{"formula": "missing O atom with 2 F atoms added, near the boundary of monoclinic HfO2(001) on amorphous SiO2", "case": "defect depth 0.5 Å from interface 2, host m-HfO2", "xc": "HSE06", "remark": "one site in one model; shallow levels aren't counted; includes a wider rearrangement of the stack", "stable charge across the gap of monoclinic HfO2 [e]": 0.00}